LaAuO3 (No. 15)
functional: DFT-HSE06
calculated band gap: 3.16 eV